Calculated properties

| Crystal | Space group | System | Theory | Result |
|---|---|---|---|---|
| TlBiP$_{2}$S$_{6}$ | P2$_{1}$ | (101) face | r2SCAN+rVV10 | γ$_{surf}$ 0.3 J/m^2 |
| V$_{8}$MoCr$_{2}$ | C2/m | double counting: fixed, bands: r2scan, kelvin: 600 | r2SCAN+DMFT at 600 K with a fixed double counting, paramagnetic | band gap of the paramagnetic state from DMFT 0.0 eV; DMFT mass enhancement 1.20; Sommerfeld constant per formula unit calculated within DMFT 33.7 mJ/(mol K²); maximum single-axis long-lived local moment of the paramagnetic phase from DMFT 0.20 Bohr magnetons; largest instantaneous local magnetic moment along one axis from DMFT 1.89 Bohr magnetons |
| V$_{3}$Ga$_{2}$N | P4$_{1}$32 | - | r2SCAN+DMFT at 600 K with a fixed double counting | magnetic-ion character at the poorer band edge in DMFT, set to 0 if gapless or if a wide band determines the gap 0.00 % |
| β-Sr$_{2}$SiO$_{4}$ | P2$_{1}$/c | - | HSE06 | theoretical band gap E$_{g}$ 6.3 eV |